Computed values

Calculations on SmAgSe2 (R-3m, rhombohedral) with PET-OMat-S (machine-learned potential) yield a wavenumber of the lowest-lying optical phonon at the Brillouin zone centre (negative if imaginary) of 28.15 cm^-1. Calculations on YLa6Se8 (Fm-3m, cubic) with PBEsol yield a wavenumber of the lowest-lying optical phonon at the Brillouin zone centre (negative if imaginary) of 65.78 cm^-1. With r2SCAN, we obtain for Al11InO17 (P6_3/mmc, hexagonal) (biaxially strained by +2% in the (10-10) plane) a wavenumber of the lowest-lying optical phonon at the Brillouin zone centre (negative if imaginary) of 36.22 cm^-1, a relative permittivity εr (electronic contribution, averaged over directions) of 3.068 and an orientationally averaged refractive index in the long-wavelength limit of 1.752. With HSE06, we obtain for GaV4C2As (P-6m2, hexagonal) a wavenumber of the lowest-lying optical phonon at the Brillouin zone centre (negative if imaginary) of 111.7 cm^-1. With PBEsol, we obtain for ordered Sc0.5Ga0.5N (P3m1, trigonal) (1.5 GPa) a wavenumber of the lowest-lying optical phonon at the Brillouin zone centre (negative if imaginary) of 146.0 cm^-1, a relative permittivity εr (electronic contribution, averaged over directions) of 6.582, an orientationally averaged refractive index in the long-wavelength limit of 2.566 and an extraordinary minus ordinary refractive index of -0.036. Calculations on CuBiBaSe3 (Cmcm, orthorhombic) with MACE-MPA-0 (machine-learned potential) yield a wavenumber of the lowest-lying optical phonon at the Brillouin zone centre (negative if imaginary) of 24.81 cm^-1. Calculations on ZrCu (Pm-3m, cubic) (uniaxial [111] strain of +4.5%, laterally clamped) with PBEsol yield a wavenumber of the lowest-lying optical phonon at the Brillouin zone centre (negative if imaginary) of 128.0 cm^-1. Calculations on Al7As3Bi4 (R3m, rhombohedral) with SevenNet-l3i5 (machine-learned potential) yield a wavenumber of the lowest-lying optical phonon at the Brillouin zone centre (negative if imaginary) of 20.22 cm^-1. With PBEsol, we obtain for SnCoMnZr (F-43m, cubic) a wavenumber of the lowest-lying optical phonon at the Brillouin zone centre (negative if imaginary) of 196.3 cm^-1. Calculations on P2Se3 (P-3m1) with vdW-DF3-opt2 yield a wavenumber of the lowest-lying optical phonon at the Brillouin zone centre (negative if imaginary) of 58.81 cm^-1. Calculations on xenon (Xe) (P6_3/mmc, hexagonal) (3 GPa) with LDA yield a wavenumber of the lowest-lying optical phonon at the Brillouin zone centre (negative if imaginary) of 41.60 cm^-1. Calculations on Li3KH4Se4 (P2, monoclinic) with PBEsol yield a wavenumber of the lowest-lying optical phonon at the Brillouin zone centre (negative if imaginary) of 13.85 cm^-1, a relative permittivity εr (electronic contribution, averaged over directions) of 3.537 and an orientationally averaged refractive index in the long-wavelength limit of 1.881. With PET-MAD-S 1.6 (machine-learned potential), we obtain for AlGa2B2N5 (R3m, rhombohedral) a wavenumber of the lowest-lying optical phonon at the Brillouin zone centre (negative if imaginary) of 61.59 cm^-1. Calculations on NbScSrBaO6 (R3, rhombohedral) with MACE-MPA-0 (machine-learned potential) yield a wavenumber of the lowest-lying optical phonon at the Brillouin zone centre (negative if imaginary) of -50.18 cm^-1. With HSE06, we obtain for LiRh7 (Fm-3m, cubic) a wavenumber of the lowest-lying optical phonon at the Brillouin zone centre (negative if imaginary) of 124.5 cm^-1. Calculations on RuMn3V4 (Pmmm, orthorhombic) with MACE-MPA-0 (machine-learned potential) yield a wavenumber of the lowest-lying optical phonon at the Brillouin zone centre (negative if imaginary) of 119.6 cm^-1. Calculations on Ti2Cu2GeSiSb2 (P-4m2) with PET-OMat-S (machine-learned potential) yield a wavenumber of the lowest-lying optical phonon at the Brillouin zone centre (negative if imaginary) of 82.45 cm^-1. Calculations on Mg4RuAg3 (P4/mmm) with PET-OMat-S (machine-learned potential) yield a wavenumber of the lowest-lying optical phonon at the Brillouin zone centre (negative if imaginary) of 62.42 cm^-1. With SevenNet-l3i5 (machine-learned potential), we obtain for Ga5NiMoTa (Pmm2, orthorhombic) a wavenumber of the lowest-lying optical phonon at the Brillouin zone centre (negative if imaginary) of 70.41 cm^-1. With PBEsol, we obtain for NiIr2Mo3 (P-6m2, hexagonal) a wavenumber of the lowest-lying optical phonon at the Brillouin zone centre (negative if imaginary) of 63.70 cm^-1. With MACE-MPA-0 (machine-learned potential), we obtain for FeMn5Pt6 (C2/m, monoclinic) a wavenumber of the lowest-lying optical phonon at the Brillouin zone centre (negative if imaginary) of 58.91 cm^-1. With PET-MAD-S 1.6 (machine-learned potential), we obtain for InScSe2 (P-3m1, trigonal) a wavenumber of the lowest-lying optical phonon at the Brillouin zone centre (negative if imaginary) of -25.13 cm^-1. With r²SCAN+D3(BJ), we obtain for C8H10ClN3O (P-1, triclinic) (0.5 GPa) a wavenumber of the lowest-lying optical phonon at the Brillouin zone centre (negative if imaginary) of 49.46 cm^-1. Calculations on W5NbMo2 (Cmmm, orthorhombic) with PBEsol yield a wavenumber of the lowest-lying optical phonon at the Brillouin zone centre (negative if imaginary) of 122.4 cm^-1. Calculations on Pb2KCsAs2 (P3m1, trigonal) with PBEsol yield a wavenumber of the lowest-lying optical phonon at the Brillouin zone centre (negative if imaginary) of 26.39 cm^-1. With PET-MAD-S 1.6 (machine-learned potential), we obtain for Pd5Ir3 (Cmmm, orthorhombic) a wavenumber of the lowest-lying optical phonon at the Brillouin zone centre (negative if imaginary) of 79.87 cm^-1. With PET-OMat-S (machine-learned potential), we obtain for Ru9Ni (P-6m2) a wavenumber of the lowest-lying optical phonon at the Brillouin zone centre (negative if imaginary) of 49.35 cm^-1. Calculations on C10H2Cl2O2S2 (P21/c) (at 4 GPa) with r²SCAN+D3(BJ) yield a wavenumber of the lowest-lying optical phonon at the Brillouin zone centre (negative if imaginary) of 14.05 cm^-1. Calculations on C24H20O4 (P2_1/c, monoclinic) (2 GPa) with r²SCAN+D3(BJ) yield a wavenumber of the lowest-lying optical phonon at the Brillouin zone centre (negative if imaginary) of 35.37 cm^-1. Calculations on Cu4CaBaO6 (P2_1/m, monoclinic) with PBEsol yield a wavenumber of the lowest-lying optical phonon at the Brillouin zone centre (negative if imaginary) of 65.18 cm^-1. Calculations on GaNi7 (I4/mmm, tetragonal) with MACE-MPA-0 (machine-learned potential) yield a wavenumber of the lowest-lying optical phonon at the Brillouin zone centre (negative if imaginary) of 133.4 cm^-1. With r²SCAN+D3(BJ), we obtain for ordered MoS0.5Se1.5 (P3m1, trigonal) (biaxially strained by +3% in the (0001) plane) a wavenumber of the lowest-lying optical phonon at the Brillouin zone centre (negative if imaginary) of 26.19 cm^-1.